We ran r²SCAN on an isolated Mn impurity in Hf$_4$TaN$_4$ (I4/m) and found that its enthalpy of dissolution per Mn atom is 1.20 eV, its Mn dissolution enthalpy under solute-saturated conditions is 1.47 eV and its volume change per Mn solute atom is -0.5 Å3. We ran r²SCAN on an isolated Mn impurity in YHf$_2$N$_3$ (P$\bar{3}$m1) and found that its enthalpy of dissolution per Mn atom is 0.72 eV, its Mn dissolution enthalpy under solute-saturated conditions is 0.72 eV and its volume change per Mn solute atom is -0.5 Å3.